DFT results

PET-OMat-S (machine-learned potential) predicts that In2GaAlAs2P2 (space group Pmm2) (+1.5% shear strain between [100] and [010]) has an energy relative to the unstrained structure of 0.427 meV atom⁻¹ and a shear stress component of 0.349 GPa. PET-OMAD-S (machine-learned potential) gives ZrO2 (space group P42/nmc) (-1% biaxial strain in the (110) plane) an energy relative to the unstrained structure of 2.782 meV atom⁻¹ and a mean in-plane normal stress in the tension-positive convention of -4.171 GPa. WC predicts that Cs2PdI6 (space group I4/mmm) (+1% biaxial strain in the (001) plane, other dimensions held) has an energy relative to the unstrained structure of 0.735 meV atom⁻¹ and a mean in-plane normal stress in the tension-positive convention of 0.325 GPa. DFT (LDA) gives a sheet of Sb2Se2Te (-1.5% biaxial strain in its plane) an energy relative to the unstrained structure of 4.002 meV atom⁻¹ and an avg. in-plane σ2D (tension > 0) of -1.540 N/m. PET-OMat-S (machine-learned potential) predicts that B20 NiSi (space group P213) (+1% uniaxial strain along [001]) has an energy relative to the unstrained structure of 0.341 meV atom⁻¹ and a σ_uniaxial (tensile > 0) of 0.846 GPa. SevenNet-0 (machine-learned potential) predicts that MnCoAs4 (space group P2/m) (+1% biaxial strain in the (001) plane) has an energy relative to the unstrained structure of 1.452 meV atom⁻¹ and a mean in-plane normal stress in the tension-positive convention of 1.465 GPa. DFT-PBE gives ordered Hf0.25Zr0.75O2 (space group P1) (-3% uniaxial strain along [001]) an energy relative to the unstrained structure of 6.603 meV atom⁻¹ and a σ_uniaxial (tensile > 0) of -5.367 GPa. SevenNet-0+D3(BJ) (machine-learned potential) gives Mo4Se5Te3 (space group Pm) (-1.5% biaxial strain in the (001) plane) an energy relative to the unstrained structure of 5.344 meV atom⁻¹ and a mean in-plane normal stress in the tension-positive convention of -2.636 GPa. SevenNet-l3i5+D3(BJ) (machine-learned potential) predicts that GaAl2N3 (space group Immm) (-2% biaxial strain in the (001) plane) has an energy relative to the unstrained structure of 12.96 meV atom⁻¹ and a mean in-plane normal stress in the tension-positive convention of -12.51 GPa. PET-OMAD-S (machine-learned potential) gives ordered In0.4Al0.6N (space group R-3m) (-1.2% biaxial strain in the (0001) plane) an energy relative to the unstrained structure of 4.875 meV atom⁻¹ and a mean in-plane normal stress in the tension-positive convention of -6.702 GPa. PBE+D3(BJ) gives MoSeTe (space group P-6m2) (+1.5% uniaxial strain along [1-100]) an energy relative to the unstrained structure of 2.105 meV atom⁻¹ and a σ_uniaxial (tensile > 0) of 2.176 GPa. MACE-MPA-0 (machine-learned potential) gives Mo4Cr4CN7 (space group P3m1) (+2% biaxial strain in the (0001) plane) an energy relative to the unstrained structure of 14.72 meV atom⁻¹ and a mean in-plane normal stress in the tension-positive convention of 12.08 GPa. Tersoff (force field) gives ordered Ge0.75Si0.25 (space group P3m1) (-1.5% uniaxial strain along [0001]) an energy relative to the unstrained structure of 2.491 meV atom⁻¹ and a σ_uniaxial (tensile > 0) of -2.432 GPa. Tersoff (force field) gives 4H-SiC (+1.5% biaxial strain in the (0001) plane) an energy relative to the unstrained structure of 8.355 meV atom⁻¹ and a mean in-plane normal stress in the tension-positive convention of 8.386 GPa. SevenNet-l3i5 (machine-learned potential) gives Li2TaNbO6 (space group C2) (-1% uniaxial strain along [001]) an energy relative to the unstrained structure of 0.358 meV atom⁻¹ and a σ_uniaxial (tensile > 0) of -0.911 GPa. SevenNet-0 (machine-learned potential) predicts that MgZn2O3 (space group Imm2) (-1.2% uniaxial strain along [001]) has an energy relative to the unstrained structure of 0.296 meV atom⁻¹ and a σ_uniaxial (tensile > 0) of -0.626 GPa.